With DFT-PBEsol, we obtain for polar Pca2₁ ZrO2 containing Sc on 12.5% of cation sites together with compensating O-site vacancies on 3.12% of O sites ((111) film at 0% biaxial strain, one quasi-random Zr28Sc4O62 cell, uniform polarization reversal through the tetragonal structure) (remark: not checked against measurements; the polar phase is strongly distorted) a switching barrier Eb of 10.5 meV per formula unit, a total energy change on polarization reversal with the dopant configuration frozen of 5.7 meV per formula unit and a ferroelectric polarization Ps along c, half of the total reversal 2P_s of 40.9 μC/cm².
Calculations on the reaction Al(N(CH3)2)3Cl* → Al(N(CH3)2)3* + Cl* on Al/Rh-terminated RhAl(110) with harmonic transition-state theory on RPBE//rev-vdW-DF2 yield a log10 of the reverse reaction rate per site in s⁻¹ at unit coverages and 300 °C of 0.9.